First-principles data

| compound | symmetry | method | volume [Å³ per atom] |
|---|---|---|---|
| La2NiRh4Sn3 | No. 115 | DFT-r2SCAN | 21 |